Calculated properties

Calculations on MeCHO adsorbed on Si(100)-(2×1), with one Cl on each dimer atom (coverage 0.85 per nm², reacted: its O on 1 Si, 1 of its C on 1 Si, inserted into a surface bond, and in the surface 1 Si-Si bond opened) with HSE06-D3//r2SCAN+rVV10 (remark: not checked against measurements; other products may be lower) yield a reaction energy for chemisorption from the gas, with reaction at the surface (negative = exothermic) of -1.04 eV.

With RPBE-D3//r2SCAN+rVV10, we obtain for InEt3 adsorbed on hydroxylated wurtzite ZnO(0001), with 5.6 bridging OH per nm² (coverage 0.92 per nm², reacted: split into InC4H10 (on O) and C2H5 (on Zn), 1 In-C bond opened) (remark: not checked against measurements; the slab has an unscreened polarization field; other products may be lower) a reaction energy for chemisorption from the gas, with reaction at the surface (negative = exothermic) of -2.57 eV.